Simulation summary

According to r2SCAN meta-GGA, the (131) monoclinic Sn5Se6 surface in #12 has a workfunction of 4.72 eV.
At the r2SCAN meta-GGA level, the (100) orthorhombic BaPt5Ge2 surface in #71 shows a workfunction of 4.05 eV.
According to r2SCAN meta-GGA, the (01-12) surface of HfMnSb2 in P-3m1 has a workfunction of 4.46 eV.
At the r2SCAN meta-GGA level, the (21-31) rhombohedral Li6Pd2Si surface in #166 shows a workfunction of 3.12 eV.
According to r2SCAN meta-GGA, the (001) surface of Hf6TcFe5 in Immm (no spin) has a workfunction of 4.27 eV.
At the r2SCAN meta-GGA level, the (011) orthorhombic Ca5V3O12 surface in #62 shows a workfunction of 3.60 eV.
At the r2SCAN meta-GGA level, the (1-11) triclinic TiV5 surface in #2 shows a workfunction of 4.81 eV.
At the r2SCAN meta-GGA level, the (112) orthorhombic Sc2Ni2Si3 surface in #63 (NSP calculation) shows a workfunction of 4.20 eV.
According to r2SCAN meta-GGA, the (101) tetragonal manganese distannide surface in #140 has a workfunction of 4.16 eV.
According to r2SCAN meta-GGA, the (51-2) monoclinic CaPd3P2 surface in #12 has a workfunction of 4.15 eV.
At the r2SCAN meta-GGA level, the (131) surface of LaPtSi2 in Cmcm shows a workfunction of 3.77 eV.
At the r2SCAN meta-GGA level, the (21-31) surface of Zr2IrAl3 in R-3m shows a workfunction of 3.80 eV.
According to r2SCAN meta-GGA, the (100) surface of CaPt4Ge2 in P42/mnm has a workfunction of 3.39 eV.
According to r2SCAN meta-GGA, the (10-10) surface of UPt3 in P63/mmc has a workfunction of 4.86 eV.
According to r2SCAN meta-GGA, the (111) orthorhombic Sc2Ni2Sn surface in #65 (NSP calculation) has a workfunction of 4.04 eV.
According to r2SCAN meta-GGA, the (110) orthorhombic HfVW surface in #74 has a workfunction of 3.68 eV.
At the r2SCAN meta-GGA level, the (10-10) trigonal K2In7 surface in #164 shows a workfunction of 3.01 eV.
According to r2SCAN meta-GGA, the (111) surface of Sc6Ni2Pd in Immm (no spin) has a workfunction of 3.59 eV.
According to r2SCAN meta-GGA, the (111) surface of SrPd4Si in Pnma has a workfunction of 3.58 eV.
At the r2SCAN meta-GGA level, the (100) surface of AcPt4Hg in F-43m shows a workfunction of 3.30 eV.
According to r2SCAN+rVV10, the (210) tetragonal CaGeN surface in #129 has a workfunction of 3.03 eV.
According to r2SCAN meta-GGA, the (110) tetragonal Sc4AuAl3 surface in #123 has a workfunction of 3.76 eV.
According to r2SCAN meta-GGA, the (101) surface of tetragonal Fe2B in I4/mcm has a workfunction of 4.13 eV. As measured, Fe2B (I4/mcm) has a work function of 3.3 eV.
According to r2SCAN meta-GGA, the (011) monoclinic CoAlSi surface in #11 (NSP calculation) has a workfunction of 4.41 eV.
According to r2SCAN meta-GGA, the (101) surface of BaP8 in P-1 has a workfunction of 3.68 eV.
According to r2SCAN meta-GGA, the (112) tetragonal HoFeAl5 surface in #123 has a workfunction of 4.24 eV.
At the r2SCAN meta-GGA level, the (111) tetragonal BaPd2Sb2 surface in #129 shows a workfunction of 3.75 eV.
At the DFT (PBEsol) level, the (10-12) trigonal HfZr2Rh3 surface in #164 shows a workfunction of 3.96 eV.
At the r2SCAN meta-GGA level, the (110) cubic BaInO3 surface in #221 shows a workfunction of 5.81 eV.
According to r2SCAN meta-GGA, the (10-11) hexagonal CaPt2B surface in #180 has a workfunction of 3.00 eV.
According to r2SCAN meta-GGA, the (101) tetragonal SrAu3Ga4 surface in #123 has a workfunction of 3.33 eV.
At the r2SCAN meta-GGA level, the (0001) surface of D019 Fe3Ge in P63/mmc shows a workfunction of 4.70 eV.